Calculated properties

ZrMnCoGe [F-43m, no. 216], at the lattice parameters of TiMnCoGe by r²SCAN -> mean distance to the nearest neighbour 2.498 Å, mean distance from the Zr site to its 8 nearest neighbours 2.498 Å
CaAl2S4 [R-3m, no. 166], strained +4.5% in shear between [1-100] and [0001] by HSE06+D3 -> mean distance to the nearest neighbour 2.286 Å, shortest distance from S to its first shell of neighbours 2.144 Å, longest distance from S to its first shell of neighbours 2.359 Å
β-cristobalite-type GeO2 [I-42d, no. 122], biaxially strained by +3% in the (001) plane, cell otherwise fixed by r²SCAN -> mean distance to the nearest neighbour 1.750 Å, shortest distance from O to its first shell of neighbours 1.750 Å, longest distance from O to its first shell of neighbours 1.750 Å
YZrNi4Al2 [P-6m2, no. 187], at the lattice parameters of ScZrNi4Al2 by r²SCAN -> mean distance to the nearest neighbour 2.484 Å, mean distance from the Y site to its 8 nearest neighbours 2.768 Å
CsBr2 [C2/m], on the lattice of FrBr2 by r²SCAN -> mean distance to the nearest neighbour 3.017 Å, mean distance from the Cs site to its 9 nearest neighbours 3.875 Å
C54 TiGe2 [Fddd], -1.5% uniaxial strain along [001], other dimensions held by r²SCAN -> mean distance to the nearest neighbour 2.588 Å, shortest distance from Ti to its first shell of neighbours 2.588 Å, longest distance from Ti to its first shell of neighbours 2.915 Å
GaAlB2Sb4 [Pmm2, no. 25], biaxially strained by +3% in the (001) plane, cell otherwise fixed by r²SCAN -> mean distance to the nearest neighbour 2.473 Å, shortest distance from Sb to its first shell of neighbours 2.413 Å, longest distance from Sb to its first shell of neighbours 2.651 Å
HfNbTi2N2 [Pm, no. 6], at the lattice parameters of HfZrTi2N2 by r²SCAN -> mean distance to the nearest neighbour 2.137 Å, mean distance from the Nb site to its 3 nearest neighbours 2.231 Å
In2CdF4 [I4/mmm, no. 139], biaxially strained by +3.6% in the (001) plane, cell otherwise fixed by r2SCAN+rVV10 -> mean distance to the nearest neighbour 2.395 Å, shortest distance from In to its first shell of neighbours 2.420 Å, longest distance from In to its first shell of neighbours 2.420 Å
Ga2NAs [P3m1, no. 156], biaxially strained by +1% in the (0001) plane, cell otherwise fixed by r²SCAN -> mean distance to the nearest neighbour 2.102 Å, shortest distance from As to its first shell of neighbours 2.346 Å, longest distance from As to its first shell of neighbours 2.460 Å
CrIrSe [Cmcm], on the lattice of CrIrTe by r2SCAN+D3(BJ) -> mean distance to the nearest neighbour 2.449 Å, mean distance from the Se site to its 4 nearest neighbours 2.552 Å
Au3Cu5 [Cmmm, no. 65], biaxially strained by +2.4% in the (001) plane, cell otherwise fixed by r²SCAN -> mean distance to the nearest neighbour 2.681 Å, shortest distance from Cu to its first shell of neighbours 2.662 Å, longest distance from Cu to its first shell of neighbours 2.843 Å
perovskite YRuO3, biaxially strained by +2.4% in the (010) plane, cell otherwise fixed by GGA-PBEsol -> mean distance to the nearest neighbour 2.097 Å, shortest distance from Ru to its first shell of neighbours 2.027 Å, longest distance from Ru to its first shell of neighbours 2.102 Å
Zr2InMg [P4/mmm, no. 123], at the lattice parameters of Zr2InAl by r²SCAN -> mean distance to the nearest neighbour 3.059 Å, mean distance from the Mg site to its 12 nearest neighbours 3.090 Å
Zr6Al2GaC3 [C2/m, no. 12], biaxially strained by -3% in the (001) plane, cell otherwise fixed by r²SCAN -> mean distance to the nearest neighbour 2.436 Å, shortest distance from Zr to its first shell of neighbours 2.260 Å, longest distance from Zr to its first shell of neighbours 2.269 Å
LaYO3 [P21/m, no. 11], at the lattice parameters of LaScO3 by GGA-PBEsol -> mean distance to the nearest neighbour 2.146 Å, mean distance from the Y site to its 5 nearest neighbours 2.146 Å
CoSi [Immm, no. 71], strained +1.12% in shear between [010] and [001] by r²SCAN -> mean distance to the nearest neighbour 2.295 Å, shortest distance from Si to its first shell of neighbours 2.295 Å, longest distance from Si to its first shell of neighbours 2.467 Å
Sr4Br3Cl5 [Pm, no. 6], strained +1.8% in shear between [100] and [010] by r²SCAN -> mean distance to the nearest neighbour 2.966 Å, shortest distance from Br to its first shell of neighbours 3.030 Å, longest distance from Br to its first shell of neighbours 3.148 Å
BaCaAu2P2 [P-3m1, no. 164], at the lattice parameters of BaCaAg2P2 by r²SCAN -> mean distance to the nearest neighbour 2.787 Å, mean distance from the Au site to its 3 nearest neighbours 2.552 Å
Al2BiSbO8 [Cmmm, no. 65], at the lattice parameters of Sc2BiSbO8 by r²SCAN -> mean distance to the nearest neighbour 2.038 Å, mean distance from the Al site to its 6 nearest neighbours 2.043 Å
Ca4TeSF4 [C2/m, no. 12], at the lattice parameters of Ca4SeSF4 by r²SCAN -> mean distance to the nearest neighbour 2.389 Å, mean distance from the Te site to its 6 nearest neighbours 2.945 Å
YIn2GaN4 [P-42m, no. 111], at the lattice parameters of YScIn2N4 by r²SCAN -> mean distance to the nearest neighbour 2.107 Å, mean distance from the Ga site to its 4 nearest neighbours 2.031 Å
Nb4CuSn [I422], on the lattice of Nb4CuGa by r²SCAN -> mean distance to the nearest neighbour 2.612 Å, mean distance from the Sn site to its 10 nearest neighbours 2.668 Å
ScAgO2 [P63/mmc, no. 194], biaxially strained by +1% in the (0001) plane, cell otherwise fixed by GGA-PBEsol -> mean distance to the nearest neighbour 2.077 Å, shortest distance from O to its first shell of neighbours 2.063 Å, longest distance from O to its first shell of neighbours 2.117 Å